Calculated properties

oxygen interstitial near the interface between monoclinic HfO2(001) and amorphous SiO2, 2.2 Å into the monoclinic HfO2 from interface 1, bonded to 2 Hf + 1 O at charge +2, bonded to 2 Hf + 1 Si at charge -2 / HSE06 (remark: one site in one model; a metastable level; the defect moves or rebonds away from this site; not converged with the cell's size; its depth differs with its charge; this method missed its lab check) / Fermi level above the monoclinic HfO2 VBM at which charge states 0 and -1 have equal formation energy 2.31 eV / depth of the (0/-1) transition level below the m-HfO2 conduction-band edge 3.38 eV / ε(0/-1) − E_VBM, a-SiO2 2.85 eV / thermodynamic transition level (0/-1), energy below the conduction band minimum of amorphous SiO2 4.62 eV / Fermi level above the monoclinic HfO2 VBM at which charge states -1 and -2 have equal formation energy 1.65 eV / depth of the (-1/-2) transition level below the m-HfO2 conduction-band edge 4.03 eV